Simulation summary

Q: What does r2SCAN give for TlAcNb2O7 (space group P4/mmm)?
A: The volume per atom is 15.5 Å³/atom.

Task: estimate the r2SCAN result for CoNi3 (space group P6_3/mmc).
Answer: EFG tensor eigenvalue V_zz for Co 0.42 ×10²¹ V/m², electric field gradient asymmetry η at the cobalt nucleus 0.00, magnitude of e²qQ/h at the Co site 4.30 MHz, highest nuclear quadrupole resonance frequency of cobalt 0.922 MHz, EFG tensor eigenvalue V_zz for Ni 0.50 ×10²¹ V/m² and electric field gradient asymmetry η at the nickel nucleus 0.71